* tetragonal LaBiCu₂O₂Te₂ (space group No. 99): WC mean density of states in a window of roughly ±0.2 eV centred on EF 0.096 states/eV per atom
* hexagonal Y₂Ni₂Te (space group No. 187), (0001) biaxial strain, ε = +1%: DFT-HSE06 mean density of states in a window of roughly ±0.2 eV centred on EF 0.651 states/eV per atom, total energy per atom referenced to zero strain 1.233 meV per atom, half-trace of the in-plane stress tensor (compression negative) 1.352 GPa
* Ta2W2Ti (space group I4mm): DFT-PBEsol mean density of states in a window of roughly ±0.2 eV centred on EF 1.200 states/eV per atom, arithmetic mean of the Voigt and Reuss shear moduli 59.37 GPa, Young's modulus E in the Hill approximation 163.2 GPa, C11 314.3 GPa, C12 170.7 GPa, C13 170.1 GPa
* hexagonal Tm₂In (space group No. 194), under an applied pressure of 4 GPa: DFT-PBEsol mean density of states in a window of roughly ±0.2 eV centred on EF 5.880 states/eV per atom, near-EF spin polarization -90.01 %, max. atomic spin moment ms 1.361 Bohr magnetons
* W6PtAl (space group Pm-3), on the lattice of Nb6PtAl: DFT-PBEsol mean density of states in a window of roughly ±0.2 eV centred on EF 0.484 states/eV per atom
* Au3Cu (space group Pm-3m), -4.5% uniaxial strain along [111], other dimensions held: DFT-r2SCAN (remark: doubtful) mean density of states in a window of roughly ±0.2 eV centred on EF 0.271 states/eV per atom, mean magnitude of the group velocity on the Fermi surface 9.586 10⁵ m/s
* tetragonal NbMoCu₂Al₄ (space group No. 115): DFT-PBEsol mean density of states in a window of roughly ±0.2 eV centred on EF 0.683 states/eV per atom, arithmetic mean of the Voigt and Reuss shear moduli 49.22 GPa, Young's modulus E in the Hill approximation 132.8 GPa, C11 187.4 GPa, C12 178.5 GPa, C13 96.97 GPa
* cubic beryllium telluride (space group No. 225): DFT-PBEsol mean density of states in a window of roughly ±0.2 eV centred on EF 0.304 states/eV per atom, mean magnitude of the group velocity on the Fermi surface 6.910 10⁵ m/s, E − EZB 440.5 meV per atom